First-principles data

When the gas-phase reaction Se(NEt2)2 → SeH(NEt2) + EtN=CHMe is calculated with CCSD(T)//PBE0-D3(BJ) (remark: not checked against measurements), the one-step enthalpic barrier at 298 K is 194.7 kJ mol⁻¹.
When the vapor-phase abstraction reaction of SiBr4 with hydrogen atoms producing SiBr3 and HBr is calculated with ωB97M-V//ωB97X-D3(BJ) (remark: this method missed its lab check on activation energies), the ΔH‡ (298 K, doublet path, vs. separated reactants) is 48.7 kJ mol⁻¹.
We ran r²SCAN+rVV10//PBE0-D3(BJ) on the gas-phase reaction Ir(hfac)(CO)2 → Ir(CF3)(CO)2 + CF3C(O)CHCO (hfac: hexafluoroacetylacetonate) (remark: the same calculation in ωB97M-V missed its lab check on main-group barriers; the saddle lies below the separated products; a bond opens before this saddle, over an unknown barrier) and found that its enthalpy barrier at 298 K for one step is 228.9 kJ mol⁻¹.
When the gas-phase reaction Sn(OEt)4 → SnH(OEt)3 + MeCHO is calculated with CCSD(T)//PBE0-D3(BJ) (remark: not checked against measurements), the one-step enthalpic barrier at 298 K is 195.8 kJ mol⁻¹.
When the gas-phase reaction SiMe2Cl2 + H2O → SiMeCl2(OH) + CH4 is calculated with CCSD(T)//PBE0-D3(BJ) (remark: not checked against measurements; the barrier from the reactants' complex may be much higher), the enthalpy of activation, ΔH‡, at T = 298 K for a single step, with separated reactants as the zero of enthalpy is 195.5 kJ mol⁻¹.
When the gas-phase addition Ta((CH3)3CN)(N(CH3)2)3 + H2O → Ta((CH3)3CNH)(N(CH3)2)3(OH) is calculated with PW6B95-D3(BJ)//ωB97X-D3(BJ) (remark: not checked against measurements), the activation enthalpy at 298 K relative to the separated reactants on the singlet surface is 15.8 kJ mol⁻¹.
We ran ωB97M-V//ωB97X-D3(BJ) on the abstraction reaction SiHCl3 + CH3 → SiCl3 + CH4 in the gas phase (remark: this method missed its lab check on activation energies) and found that its ΔH‡ (298 K, doublet path, vs. separated reactants) is 23.6 kJ mol⁻¹.
When the gas-phase reaction InCl2(StBu) → InCl2(SH) + Me2C=CH2 is calculated with r²SCAN-D4//PBE0-D3(BJ) (remark: not checked against measurements), the one-step enthalpic barrier at 298 K is 175.7 kJ mol⁻¹.
We ran r²SCAN-D4//ωB97X-D3(BJ) on the gas-phase formation of Cu(SiCl3) and SiCl4 from CuCl and Si2Cl6 by silylation (remark: not checked against measurements; the saddle lies below the separated products) and found that its activation enthalpy at 298 K relative to the separated reactants on the singlet surface is -61.1 kJ mol⁻¹.
We ran CCSD(T)//ωB97X-D3(BJ) on the abstraction reaction IrCl3 + CH3 → IrCl2 + CH3Cl in the gas phase (remark: the same calculation in ωB97M-V missed its lab check on activation energies; strong spin-orbit coupling is left out; its basis overbinds saddles with such heavy atoms, so the barrier is probably too low) and found that its enthalpy of activation at 298 K relative to the separated reactants on the quartet path is 9.1 kJ mol⁻¹.
We ran CCSD(T)//PBE0-D3(BJ) on the gas-phase reaction SnCl3(OiPr) → SnCl3(OH) + propene (remark: not checked against measurements) and found that its one-step enthalpic barrier at 298 K is 233.1 kJ mol⁻¹.
We ran ωB97M-V//ωB97X-D3(BJ) on the gas-phase reaction HfCl4 + Si(NH2)4 → Hf(NH2)Cl3 + SiCl(NH2)3 (second reactant: a molecular model of an amino group; surface modeled: silicon nitride) (remark: not checked against measurements; the saddle lies below the separated products; another of the model's groups binds in the highest saddle, which may lie too low) and found that its activation enthalpy at 298 K relative to the separated reactants on the singlet surface is -27.7 kJ mol⁻¹.
We ran PW6B95-D3(BJ)//ωB97X-D3(BJ) on the oxidative addition CuCl(g) + H2(g) → CuH2Cl(g) (remark: the same calculation in ωB97M-V missed its lab check on activation energies) and found that its H(TS) − H(separated reactants) at 298 K on the triplet (S = 1) surface is 319.3 kJ mol⁻¹.
When the gas-phase reaction CoCp(CO)2 + H2O → Co(OH)(CO)2 + CpH is calculated with ωB97M(2)//PBE0-D3(BJ) (remark: not checked against measurements; the saddle lies below the separated products; far from the other functionals; the products need a change of spin; the barrier from the reactants' complex may be much higher), the enthalpy of activation, ΔH‡, at T = 298 K for a single step, with separated reactants as the zero of enthalpy is 208.2 kJ mol⁻¹.
When the gas-phase reaction Al(dmap)(CH3)2 → Al(CH3N(CH3)CHCH(CH3)O)(CH3) + CH4 (dmap: 1-dimethylamino-2-propoxide) is calculated with rev-vdW-DF2//PBE0-D3(BJ) (remark: the same calculation in ωB97M-V missed its lab check on main-group barriers), the enthalpy barrier at 298 K for one step is 233.9 kJ mol⁻¹.
When the gas-phase reaction CH3C(O)OH + SiF(OSiH3)3 → HF + Si(OSiH3)3(OC(O)(CH3)) (second reactant: a molecular model of a fluoride; surface modeled: silica) is calculated with ωB97M-V//ωB97X-D3(BJ) (remark: not checked against measurements), the activation enthalpy at 298 K relative to the separated reactants on the singlet surface is 44.2 kJ mol⁻¹.
We ran CCSD(T)//ωB97M-V on the gas-phase reaction As(OEt)3 + H2O → As(OH)(OEt)2 + EtOH (remark: not checked against measurements; the barrier from the reactants' complex may be much higher) and found that its enthalpy of activation, ΔH‡, at T = 298 K for a single step, with separated reactants as the zero of enthalpy is 103.3 kJ mol⁻¹.
When the gas-phase reaction TaBr5 + SiH4 → TaHBr4 + SiH3Br is calculated with CCSD(T)//PBE0-D3(BJ) (remark: not checked against measurements), the enthalpy of activation, ΔH‡, at T = 298 K for a single step, with separated reactants as the zero of enthalpy is 70.8 kJ mol⁻¹.
When the gas-phase reaction AsI3 + H2O → AsI2(OH) + HI is calculated with ωB97M(2)//PBE0-D3(BJ) (remark: not checked against measurements; the barrier from the reactants' complex may be much higher), the enthalpy of activation, ΔH‡, at T = 298 K for a single step, with separated reactants as the zero of enthalpy is 75.2 kJ mol⁻¹.
We ran PW6B95-D3(BJ)//ωB97X-D3(BJ) on the gas-phase reaction Al(CH3)3 + Si(OH)(CH3)(OSiH3)2 → Al(OSi(CH3)(OSiH3)2)(CH3)2 + CH4 (second reactant: a molecular model of a silanol beside a methyl; surface modeled: a low-k organosilicate) (remark: not checked against measurements) and found that its activation enthalpy at 298 K relative to the separated reactants on the singlet surface is -37.8 kJ mol⁻¹.
We ran ωB97M(2)//PBE0-D3(BJ) on the gas-phase reaction SnMe3(NMe2) → SnHMe3 + MeN=CH2 (remark: not checked against measurements) and found that its one-step enthalpic barrier at 298 K is 258.3 kJ mol⁻¹.
When the gas-phase reaction Si(CH3)3(N(CH3)2) + Si(NH2)4 → Si(CH3)3(NHSi(NH2)3) + HN(CH3)2 (second reactant: a molecular model of an amino group; surface modeled: silicon nitride) is calculated with ωB97M-V//ωB97X-D3(BJ) (remark: not checked against measurements), the activation enthalpy at 298 K relative to the separated reactants on the singlet surface is 125.1 kJ mol⁻¹.
When the gas-phase reaction Al(CH3CH(CH2)CH3)Br2 → Al(CH3)Br2 + CH3CHCH2 is calculated with optB88-vdW//PBE0-D3(BJ) (remark: the same calculation in ωB97M-V missed its lab check on main-group barriers), the enthalpy barrier at 298 K for one step is 133.3 kJ mol⁻¹.
When the gas-phase reaction CrO2(NMe2)2 → CrO2H(NMe2) + MeN=CH2 is calculated with PBE0-D3(BJ) (remark: not checked against measurements), the one-step enthalpic barrier at 298 K is 223.0 kJ mol⁻¹ and the entropy of activation at 298 K and 1 bar (one step) is -8 J/(mol K).